Within transition-state theory on r²SCAN+rVV10, the reaction Hf(NEtMe)4 → Hf(NEtMe)3* + NEtMe* (Hf(NEtMe)4 = tetrakis(ethylmethylamido)hafnium) on OH-terminated amorphous HfO₂ (6.7 OH nm⁻²) (10 Pa gas pressure, 1.19 nm² cell) (remark: this method missed its lab check on sticking probabilities; crowded by its periodic images; includes a rearrangement of the surface; one patch of a glass that a learned potential made; with estimated vibrations) is found to have a log10 of the prefactor of the reaction from the adsorbed state in s⁻¹ (250 °C) of 12.3 and a log10 of the rate constant of the reaction from the adsorbed state in s⁻¹ (250 °C) of 0.1.
Within r²SCAN+rVV10, the reaction [C4H9S]* + TiBr4 → Br* + [C4H9S]TiBr3 at a full inhibitor layer of butanethiol (bound by BuSH → C4H9S* + ½ H2; 5.6 per nm²), less one molecule per cell, on bare TiN(100) (1.78 nm² cell) (remark: not checked against measurements; in the adsorbed product the ligand only bridges to the surface; other bonds change too; the reference layer relaxed to a lower form) is found to have a reaction energy (from the separated reactants to the adsorbed products) of -0.46 eV.